## TiO2 with an amorphous structure, one N2 molecule, at one supercell's bottleneck, with a closest N–O contact of 2.17 Å and its centre 1.57 Å from the nearest atom of the empty host
r2SCAN+rVV10 results
remark: not checked against measurements; a learned potential made the glass; bonds of the glass change; the gas only turns or shifts at the saddle; the barrier is only a lower bound for its path; a lower path may be missing
barrier to permeation (highest point of the easiest path through the glass, relative to the free gas): 4.32 eV
barrier to diffusion (highest point of the easiest path through the glass, relative to the lowest site): 3.55 eV
zero-point correction to the barrier to permeation: 0.07 eV

## MoSi2 (I4/mmm), Cd on Si's site
RPBE on r2SCAN geometries results
remark: not checked against measurements; may not be converged with the cell's size
solution energy (against bulk Cd and bulk Si): 2.70 eV